First-principles data

the gas-phase reaction Al(CH3)Cl2 → AlCl + CH3Cl was studied in optB88-vdW//PBE0-D3(BJ) (remark: the same calculation in ωB97M-V missed its lab check on main-group barriers), where its activation enthalpy ΔH‡ at 298 K, one step equals 376.9 kJ mol⁻¹.